Q: What does r²SCAN give for C11b WSi2 (112)[1-10] symmetric tilt grain boundary containing interstitial F (most stable interstitial site that displaces no host atom, one solute atom per 0.82 nm²) (remark: not checked against measurements)?
A: The segregation energy from an interstitial site in bulk WSi2 (negative if bound) is -3.24 eV.